Simulation summary

crystal & space group & case & method & density of states within about 0.4 eV of the Fermi level [states/eV per atom] & largest spin moment on one atom [μB] & energy relative to the unstrained cell [meV/atom] & uniaxial stress, positive in tension [GPa] \\
\hline
monoclinic Au$_4$Cr$_3$Pt & #10 & uniaxial [100] strain of +2.4%, laterally clamped & DFT (PBEsol) & 0.681 & 3.421 & 7.144 & 5.891 \\